Simulation summary

AlAs (aluminum arsenide), complex of silicon replacing aluminum and beryllium replacing aluminum, charge 0, atom: Be with 4 As at 2.29 to 2.35 Å, part of the defect by r2SCAN ΔSCF (remark: such values missed their lab check, which had only other elements; one k-point can split like atoms by about 0.3 eV; functionals differ on Be's initial-state shifts; less sure, as charge may have moved towards the hole) => final-state contribution to the Be 1s core-level shift relative to Be on the Al site in charge state -1 0.01 eV